Simulation summary

monoclinic ZrO2 (P21/c), nearest-neighbor Sc_Zr–Ga_Zr pair, charge -1, spin 1/2, about C1 symmetry, nucleus: Zr with 7 O at 2.05 to 2.29 Å, 4.75 Å from the atom with the most spin / DD-PBE0 on HSE06 geometries (remark: this charge is never the stable one; the isotropic part lacks core polarization) / ⁹¹Zr dipolar hyperfine term T (A∥ = a_iso + 2T) -0.64 MHz